Calculated properties

Task: estimate the r2SCAN+rVV10 result for a (100) slab of Fe₅Rh (C2/m, no. 12) (t_film = 8.6 Å).
Answer: work function 3.77 eV

Task: estimate the HSE06 result for a (112̄0) slab of UHg₂ (P6/mmm, no. 191) (t_film = 7.6 Å).
Answer: work function 3.94 eV

Q: What does HSE06 give for a (010) slab of VPd₅ (Cmmm, no. 65) (t_film = 11.4 Å) (remark: doubtful)?
A: The work function is 4.86 eV.

Task: estimate the r2SCAN result for a (101̄0) slab of MgCuSb (P6₃mc, no. 186) (t_film = 11.2 Å).
Answer: work function 4.43 eV

Q: What does LDA give for a (100) slab of La₂SbTe₃ (P4/nmm, no. 129) (t_film = 11.1 Å)?
A: The work function is 4.86 eV.

Task: estimate the HISS result for a (101) slab of Mo₄Rh₅Zn (P4/mmm, no. 123) (t_film = 5.4 Å).
Answer: work function 4.12 eV

Q: What does mBEEF give for a (101) slab of TaW₄Mo₅ (P4/mmm, no. 123) (t_film = 12.4 Å)?
A: The work function is 3.89 eV.

Task: estimate the r2SCAN+SOC result for a (101̄0) slab of Mg₆RhBi₂ (P6̄2m, no. 189) (t_film = 14.0 Å).
Answer: work function 3.61 eV

Q: What does HSE06 give for a (10-10) film of MoVC₂ (ca. 10 Å thick, outermost carbon exchanged for germanium)?
A: The work function is 5.19 eV.

Q: What does SG4 give for a (101) slab of Ti₄IrRh (P4/mmm, no. 123) (t_film = 5.8 Å)?
A: The work function is 3.16 eV.

Task: estimate the PBEsol result for the (110) surface of Ag7Al3 (Pmm2) (7.1 Å film).
Answer: work function 4.57 eV

Task: estimate the r2SCAN+D3(BJ)-ATM result for the (10-10) surface of MgY4Zn2Al (R-3m) (5.9 Å film).
Answer: work function 3.27 eV

Task: estimate the LDA result for a (110) slab of Hf₄MnFe₃ (P4/mmm, no. 123) (t_film = 11.0 Å).
Answer: work function 4.12 eV

Task: estimate the PBEsol result for the (010) surface of IrCo5 (Cm) (7.6 Å film).
Answer: work function 4.64 eV

Q: What does r2SCAN give for a (010) slab of RhNi₃Si₂ (Pmc2₁, no. 26) (t_film = 6.9 Å)?
A: The work function is 4.67 eV.

Q: What does PBEsol give for a (112̄0) slab of NaCd₄P₃ (R3̄m, no. 166) (t_film = 6.5 Å) (remark: doubtful)?
A: The work function is 4.69 eV.